First-principles data

Task: estimate the PET-OMAD-S (machine-learned potential) result for triclinic HfTa$_{2}$Nb$_{2}$C$_{5}$ [P1, triclinic] (P1-ordered).
Answer: shear modulus (Hill average) 154.3 GPa, Young's modulus (Hill average) 390.6 GPa, highest zone-centre vibration of the computed cell 689.0 cm⁻¹ and energy relative to the Cm order -2.146 meV/atom